First-principles data

| Crystal | Case | Theory | Remark | Result |
|---|---|---|---|---|
| gas-phase reaction Ru(chd)(CO)2 + cyclo[NHSiH2NHSiH2] → RuH(cyclo[NSiH2NHSiH2])(chd)(CO)2 | second reactant: a molecular model of a silazane ring of two Si; surface modeled: silicon nitride; chd: 1,3-cyclohexadiene | ωB97X-D3(BJ) | the path may end in a higher isomer of the product | H···N separation in the product after cleavage of this bond 3.67 Å; H-N Mayer BO (cleaved bond, product) 0.00; length of the new ruthenium–hydrogen bond in the reaction product 1.61 Å; MBO(Ru–H) for the new bond in the product 0.75; length of the new ruthenium–nitrogen bond in the reaction product 2.12 Å; MBO(Ru–N) for the new bond in the product 0.64 |
| the reactant complex of the gas-phase reaction Si(CH3)3(NHSi(CH3)3) + SiH3OH → Si(CH3)3(OSiH3) + Si(CH3)3(NH2) | singlet; second reactant: a molecular model of a lone silanol, in its smallest model; surface modeled: silica | ωB97X-D3(BJ) | - | H-N bond distance (bond that forms during the reaction) 1.90 Å; Mayer bond order of the H–N bond formed in the reaction 0.10 |
| TS(MoO2I2 + NH3 → Mo(NH2O)(OH)I2, gas-phase addition) | step 1 of 2 on the triplet surface | ωB97X-D3(BJ) | - | H-N bond length (bond that breaks during the reaction) 1.01 Å; MBO of the H–N bond that breaks in the reaction 0.97; H-O bond distance (bond that forms during the reaction) 2.15 Å; Mayer bond order of the H–O bond formed in the reaction 0.00; N-O bond distance (bond that forms during the reaction) 4.14 Å; Mayer bond order of the N–O bond formed in the reaction 0.00 |
| product complex of the gas-phase protolysis Al(N(CH3)2)3 + HCl → Al(N(CH3)2)2Cl + HN(CH3)2 | singlet state | ωB97X-D3(BJ) | - | H-N bond distance (bond that forms during the reaction) 1.02 Å; Mayer bond order of the H–N bond formed in the reaction 0.94 |
| TS(RuOF4 + NH3 → Ru(NH2)(OH)F4, gas-phase addition) | S = 1 pathway | ωB97X-D3(BJ) | spin-contaminated | length of the breaking H–N bond 1.37 Å; Mayer bond index of the breaking H···N bond 0.39; interatomic distance R(Ru-N) of the incipient bond 2.08 Å; Mayer bond order (MBO) of the Ru–N bond being formed 0.67; interatomic distance R(H-O) of the incipient bond 1.12 Å; Mayer bond order (MBO) of the H–O bond being formed 0.58 |
| transition state of the gas-phase protolysis Ti(N(CH3)2)4 + N2H4 → Ti(N(CH3)2)3(NH2NH) + HN(CH3)2 | on the singlet potential energy surface | ωB97X-D3(BJ) | - | interatomic distance R(H-N) of the incipient bond 1.37 Å; Mayer bond order (MBO) of the H–N bond being formed 0.37 |
| TS(MoO2Br2 + N2H4 → MoO(NH2NH)(OH)Br2, gas-phase addition) | on the singlet potential energy surface | ωB97X-D3(BJ) | - | length of the breaking H–N bond 1.32 Å; Mayer bond index of the breaking H···N bond 0.37; interatomic distance R(Mo-N) of the incipient bond 2.15 Å; Mayer bond order (MBO) of the Mo–N bond being formed 0.99; interatomic distance R(H-O) of the incipient bond 1.18 Å; Mayer bond order (MBO) of the H–O bond being formed 0.54 |
| gas-phase TS connecting the reactants NH3 and SiCl(OSiH3)3 with the products HCl and Si(NH2)(OSiH3)3 | singlet path; second reactant: a molecular model of a chloride; surface modeled: silica | ωB97X-D3(BJ) | - | length of the breaking H–N bond 1.03 Å; Mayer bond index of the breaking H···N bond 0.89; length of the breaking Si–Cl bond 2.68 Å; Mayer bond index of the breaking Si···Cl bond 0.41; interatomic distance R(H-Cl) of the incipient bond 2.17 Å; Mayer bond order (MBO) of the H–Cl bond being formed 0.13 |
| reactant-side complex (gas-phase addition, WOCl4 + N2H4 → W(NH2NH)(OH)Cl4) | singlet state | ωB97X-D3(BJ) | - | H-N bond length (bond that breaks during the reaction) 1.02 Å; MBO of the H–N bond that breaks in the reaction 0.97; W-N bond distance (bond that forms during the reaction) 2.26 Å; Mayer bond order of the W–N bond formed in the reaction 0.56; H-O bond distance (bond that forms during the reaction) 2.45 Å; Mayer bond order of the H–O bond formed in the reaction 0.00 |
| product complex of the gas-phase reaction Hf(N(CH3)2)3Cp + SiH3OH → Hf(N(CH3)2)2(OSiH3)Cp + HN(CH3)2 | singlet; second reactant: a molecular model of a lone silanol, in its smallest model; surface modeled: silica | ωB97X-D3(BJ) | - | H-N bond distance (bond that forms during the reaction) 1.02 Å; Mayer bond order of the H–N bond formed in the reaction 0.94 |
| addition channel of the gas-phase MoO2Cl2 + NH3 reaction leading to Mo(NH2O)(OH)Cl2 | - | ωB97X-D3(BJ) | - | H···N separation in the product after cleavage of this bond 3.88 Å; H-N Mayer BO (cleaved bond, product) 0.00; length of the new hydrogen–oxygen bond in the reaction product 0.97 Å; MBO(H–O) for the new bond in the product 0.93; length of the new nitrogen–oxygen bond in the reaction product 1.41 Å; MBO(N–O) for the new bond in the product 0.95 |
| gas-phase reaction CoCp(CO) + cyclo[NHSiH2NHSiH2] → CoH(cyclo[NSiH2NHSiH2])Cp(CO) | second reactant: a molecular model of a silazane ring of two Si; surface modeled: silicon nitride | ωB97X-D3(BJ) | - | H···N separation in the product after cleavage of this bond 2.32 Å; H-N Mayer BO (cleaved bond, product) 0.00; length of the new cobalt–hydrogen bond in the reaction product 1.44 Å; MBO(Co–H) for the new bond in the product 0.84; length of the new cobalt–nitrogen bond in the reaction product 1.89 Å; MBO(Co–N) for the new bond in the product 0.79 |
| gas-phase reaction C6H5NH2 + cyclo[OSiH2OSiH2] → C6H5NHSiH2OSiH2OH | second reactant: a molecular model of a siloxane ring of two Si; surface modeled: silica | ωB97X-D3(BJ) | - | H···N separation in the product after cleavage of this bond 3.16 Å; H-N Mayer BO (cleaved bond, product) 0.00; length of the new hydrogen–oxygen bond in the reaction product 0.96 Å; MBO(H–O) for the new bond in the product 0.92; length of the new silicon–nitrogen bond in the reaction product 1.73 Å; MBO(Si–N) for the new bond in the product 1.10 |
| gas-phase TS connecting the reactants C6H5NH2 and SiH(OSiH3)3 with the products H2 and Si(OSiH3)3(NHC6H5) | singlet path; second reactant: a molecular model of a hydride; surface modeled: silica | ωB97X-D3(BJ) | - | length of the breaking H–N bond 1.12 Å; Mayer bond index of the breaking H···N bond 0.61; length of the breaking Si–H bond 2.20 Å; Mayer bond index of the breaking Si···H bond 0.25; forming-bond distance r(H–H) 1.31 Å; Mayer BO (H-H, forming) 0.38 |
| the reactant complex of the gas-phase reaction Si(CH3)3(N(CH3)2) + Si(OH)(NH2)3 → Si(CH3)3(OSi(NH2)3) + HN(CH3)2 | singlet; second reactant: a molecular model of a silanol on nitride; surface modeled: silicon nitride | ωB97X-D3(BJ) | - | H-N bond distance (bond that forms during the reaction) 1.84 Å; Mayer bond order of the H–N bond formed in the reaction 0.07 |
| transition state of the gas-phase reaction Hf(N(CH3)2)3Cp + Si(NH2)4 → Hf(NHSi(NH2)3)(N(CH3)2)2Cp + HN(CH3)2 | singlet path; second reactant: a molecular model of an amino group; surface modeled: silicon nitride | ωB97X-D3(BJ) | another of the model's groups binds in the highest saddle, which may lie too low | interatomic distance R(H-N) of the incipient bond 1.38 Å; Mayer bond order (MBO) of the H–N bond being formed 0.33 |
| the transition state of the gas-phase reaction HN(CH3)2 + SiF(OSiH3)3 → HF + Si(OSiH3)3(N(CH3)2) | singlet path; second reactant: a molecular model of a fluoride; surface modeled: silica | ωB97X-D3(BJ) | - | length of the breaking H–N bond 1.10 Å; Mayer bond index of the breaking H···N bond 0.71; length of the breaking Si–F bond 2.57 Å; Mayer bond index of the breaking Si···F bond 0.17; interatomic distance R(H-F) of the incipient bond 1.40 Å; Mayer bond order (MBO) of the H–F bond being formed 0.27 |
| reactant complex of the gas-phase reaction MoOF4 + cyclo[NHSiH2NHSiH2] → Mo(cyclo[NSiH2NHSiH2])(OH)F4 | singlet; second reactant: a molecular model of a silazane ring of two Si; surface modeled: silicon nitride | ωB97X-D3(BJ) | - | H-N bond length (bond that breaks during the reaction) 1.02 Å; MBO of the H–N bond that breaks in the reaction 0.91; Mo-N bond distance (bond that forms during the reaction) 2.21 Å; Mayer bond order of the Mo–N bond formed in the reaction 0.55; H-O bond distance (bond that forms during the reaction) 2.46 Å; Mayer bond order of the H–O bond formed in the reaction 0.00 |
| gas-phase reaction RuO4 + Si(NH2)4 → RuO3(NHSi(NH2)3)(OH) | second reactant: a molecular model of an amino group; surface modeled: silicon nitride | ωB97X-D3(BJ) | a species has a lower, rearranged form | H···N separation in the product after cleavage of this bond 3.07 Å; H-N Mayer BO (cleaved bond, product) 0.00; length of the new ruthenium–nitrogen bond in the reaction product 1.89 Å; MBO(Ru–N) for the new bond in the product 1.07; length of the new hydrogen–oxygen bond in the reaction product 0.97 Å; MBO(H–O) for the new bond in the product 0.95 |
| reactant-side complex (gas-phase addition, WO2Cl2 + NH3 → W(NH2O)(OH)Cl2) | singlet state | ωB97X-D3(BJ) | - | H-N bond length (bond that breaks during the reaction) 1.02 Å; MBO of the H–N bond that breaks in the reaction 0.96; H-O bond distance (bond that forms during the reaction) 2.80 Å; Mayer bond order of the H–O bond formed in the reaction 0.00; N-O bond distance (bond that forms during the reaction) 2.70 Å; Mayer bond order of the N–O bond formed in the reaction 0.00 |
| transition state of the gas-phase reaction Si(CH3)2(N(CH3)2)2 + Si(OH)(CH3)(OSiH3)2 → Si(CH3)(OSiH3)2(OSi(CH3)2(N(CH3)2)) + HN(CH3)2 | singlet path; second reactant: a molecular model of a silanol beside a methyl; surface modeled: a low-k organosilicate | ωB97X-D3(BJ) | - | interatomic distance R(H-N) of the incipient bond 1.04 Å; Mayer bond order (MBO) of the H–N bond being formed 0.84 |
| transition structure for the gas-phase addition of NH3 to the OSiH2OSiH2OSiH2OSiH2 ring to form NH2SiH2OSiH2OSiH2OSiH2OH | singlet path; second reactant: a molecular model of a siloxane ring of four Si; surface modeled: silica | ωB97X-D3(BJ) | - | length of the breaking H–N bond 1.09 Å; Mayer bond index of the breaking H···N bond 0.79; length of the breaking Si–O bond 2.34 Å; Mayer bond index of the breaking Si···O bond 0.28; interatomic distance R(H-O) of the incipient bond 1.51 Å; Mayer bond order (MBO) of the H–O bond being formed 0.19 |
| gas-phase reaction HCl + Si(NH2)(OSiH3)3 → NH3 + SiCl(OSiH3)3 | second reactant: a molecular model of an amino group on oxide; surface modeled: silicon oxynitride | ωB97X-D3(BJ) | - | H-N distance (new bond, first product) 1.01 Å; H-N Mayer BO (bond formed, product 1) 1.00; new Si–Cl bond length in the second product 2.06 Å; MBO(Si–Cl) for the new bond in the second product 1.12; q(Si) (Hirshfeld, reaction site, second product) 0.57 e |
| the gas-phase reaction Hf(MeCp)2(CH3)2 + SiH3NHSiH3 → Hf(N(SiH3)2)(MeCp)2(CH3) + CH4 | second reactant: a molecular model of an imide bridge; surface modeled: silicon nitride | ωB97X-D3(BJ) | - | bond distance d(H–N) (reactant 2, reacting bond) 1.01 Å; Mayer bond order in reactant 2 of the H–N bond involved in the reaction 0.91 |
| gas-phase reaction NH3 + cyclo[OSiH2OSiH2] → NH2SiH2OSiH2OH | second reactant: a molecular model of a siloxane ring of two Si; surface modeled: silica | ωB97X-D3(BJ) | - | H···N separation in the product after cleavage of this bond 2.21 Å; H-N Mayer BO (cleaved bond, product) 0.05; length of the new hydrogen–oxygen bond in the reaction product 0.97 Å; MBO(H–O) for the new bond in the product 0.92; length of the new silicon–nitrogen bond in the reaction product 1.74 Å; MBO(Si–N) for the new bond in the product 1.10 |
| gas-phase reaction Ru(C6H6) + Si(NH2)4 → RuH(NHSi(NH2)3)(C6H6) | second reactant: a molecular model of an amino group; surface modeled: silicon nitride | ωB97X-D3(BJ) | - | bond distance d(H–N) (reactant 2, reacting bond) 1.01 Å; Mayer bond order in reactant 2 of the H–N bond involved in the reaction 0.95 |
| the transition state of the gas-phase addition MoO2Br2 + NH3 → Mo(NH2O)(OH)Br2 | triplet path, step 1 of 2 | ωB97X-D3(BJ) | - | H-N bond length (bond that breaks during the reaction) 1.01 Å; MBO of the H–N bond that breaks in the reaction 0.97; H-O bond distance (bond that forms during the reaction) 2.15 Å; Mayer bond order of the H–O bond formed in the reaction 0.00; N-O bond distance (bond that forms during the reaction) 4.15 Å; Mayer bond order of the N–O bond formed in the reaction 0.00 |
| the gas-phase reaction NH3 + cyclo[OSiH2OSiH2OSiH2] → NH2SiH2OSiH2OSiH2OH | second reactant: a molecular model of a siloxane ring of three Si; surface modeled: silica | ωB97X-D3(BJ) | - | H···N separation in the product after cleavage of this bond 1.93 Å; H-N Mayer BO (cleaved bond, product) 0.09; length of the new hydrogen–oxygen bond in the reaction product 0.98 Å; MBO(H–O) for the new bond in the product 0.90; length of the new silicon–nitrogen bond in the reaction product 1.74 Å; MBO(Si–N) for the new bond in the product 1.08 |
| transition state of the gas-phase addition MoO2(acac)2 + NH3 → MoO(acac)2(NH2)(OH) | singlet path; acac: acetylacetonate | ωB97X-D3(BJ) | - | length of the breaking H–N bond 1.33 Å; Mayer bond index of the breaking H···N bond 0.38; interatomic distance R(Mo-N) of the incipient bond 2.20 Å; Mayer bond order (MBO) of the Mo–N bond being formed 0.80; interatomic distance R(H-O) of the incipient bond 1.15 Å; Mayer bond order (MBO) of the H–O bond being formed 0.56 |
| gas-phase reaction MoOF4 + cyclo[NHSiH2NHSiH2] → Mo(cyclo[NSiH2NHSiH2])(OH)F4 | second reactant: a molecular model of a silazane ring of two Si; surface modeled: silicon nitride | ωB97X-V | - | H···N separation in the product after cleavage of this bond 3.25 Å; H-N Mayer BO (cleaved bond, product) 0.00; length of the new molybdenum–nitrogen bond in the reaction product 1.85 Å; MBO(Mo–N) for the new bond in the product 1.30; length of the new hydrogen–oxygen bond in the reaction product 0.97 Å; MBO(H–O) for the new bond in the product 0.93 |
| transition state of the gas-phase reaction MoO2Br2 + cyclo[NHSiH2NHSiH2] → MoO(cyclo[NSiH2NHSiH2])(OH)Br2 | singlet path; second reactant: a molecular model of a silazane ring of two Si; surface modeled: silicon nitride | ωB97X-D3(BJ) | - | length of the breaking H–N bond 1.41 Å; Mayer bond index of the breaking H···N bond 0.26; interatomic distance R(Mo-N) of the incipient bond 2.13 Å; Mayer bond order (MBO) of the Mo–N bond being formed 0.71; interatomic distance R(H-O) of the incipient bond 1.12 Å; Mayer bond order (MBO) of the H–O bond being formed 0.62 |